Simulation summary

At the HISS+SOC level, Cd$_{2}$Y (space group Fd$\bar{3}$m) shows a calculated bandgap energy of 0.00 eV.